[a learned potential (on structures that it relaxed and DFT didn't)] NaRhGeO4 [P4122], ion: Na, by: vacancy, directions: 1: sodium vacancy migration energy E_m (machine-learning interatomic potential) = 0.12 eV
[PBE] Nd3Mg [Fm-3m]: E_f = 0.05 eV per atom